Computed values

crystal & system & theory & remark & thermodynamic transition level (0/-1) with respect to the valence band maximum of orthorhombic HfO₂ [eV] \\
\hline
O vacancy with 2 La in place of 2 Hf beside it near the interface of orthorhombic HfO2(100) on amorphous SiO2 & 0.7 Å from interface 1, on the orthorhombic HfO₂ side & r2SCAN & one site in one model; one charge is only metastable; includes a wider rearrangement of the stack; the same calculation in HSE06 missed its lab check & 5.09 \\